Crystal	Space group	System	Theory	Remark	Result
diamond (carbon)	-	(111)-oriented surface, 8.2-Å-thick slab passivated with hydrogen	PBEsol+D3	-	ionization potential (IP) 3.57 eV
Ru3IrO8	C2/m, No. 12	-	PBEsol	-	length of lattice vector a 8.933 Å; cell parameter along the b axis 6.228 Å; unit-cell parameter c 4.465 Å
GeC3	P-4m2, No. 115	neutral C vacancy (V_C) (next to 2 C), 32-atom supercell, C-rich conditions	optB88-vdW	doubtful: it includes the strain energy of another functional's geometry	formation enthalpy -0.91 eV
InLiO	P4/mmm, No. 123	-	r2SCAN+rVV10	doubtful: it includes the strain energy of another functional's geometry	ΔEf -1.30 eV/atom